Simulation summary

[DFT (r2SCAN)] hexagonal niobium diboride: niobium 4d density of states at the Fermi energy per eV per niobium atom = 0.72, boron 2p density of states at the Fermi energy per eV per boron atom = 0.12
[DFT (r2SCAN)] orthorhombic barium palladium silicide BaPdSi2 [Cmcm]: ωp = 4.36 eV, root-mean-square Fermi velocity = 5.32 ×10⁵ m/s, electrical resistivity times electron MFP = 14.7 ×10⁻¹⁶ Ω m², minimum unscreened plasma frequency = 2.44 eV, largest principal value of ωp = 5.55 eV, ρλ product along the best axis = 9.09 ×10⁻¹⁶ Ω m²